- ordered MgZn0.75Cd0.25LaIn (P-43m, #215): DFT (PBEsol) B0 54 GPa
- COTe (R3m): vdW-DF3-opt1 B0 8 GPa